Computed values

Formula & Symmetry & Theory & Quadrupole coupling size (In) [MHz] & Highest NQR line (In) [MHz] \\
\hline
orthorhombic Pd$_{2}$Au$_{5}$In & Pbam, No. 55 & r2SCAN meta-GGA & 122 & 20.3 \\